First-principles data

Task: estimate the DFT (PBEsol) result for La1 Sn2(100) surface in Cmmm, no. 65 (6.8 Å thick).
Answer: work function φ 3.73 eV

Task: estimate the DFT (PBE) result for a Se(S)× center in Cd2 S1 Se1 in R3m, no. 160 (supercell of 28 atoms).
Answer: mean outward displacement of first-shell atoms from the defect site 0.087 angstrom and maximum host-atom displacement 0.089 angstrom

Q: What does DFT (PBEsol) give for L10 PdPt(101) surface (6.7 Å thick)?
A: The work function φ is 5.60 eV.

Q: What does r2SCAN meta-GGA give for a V(Ge)× center (site 1 of 2) in Ge1 N4 Si2 in Pm, no. 6 (28-atom supercell, elemental reference states) (remark: doubtful: it includes the strain energy of another functional's geometry)?
A: The formation enthalpy is 8.80 eV.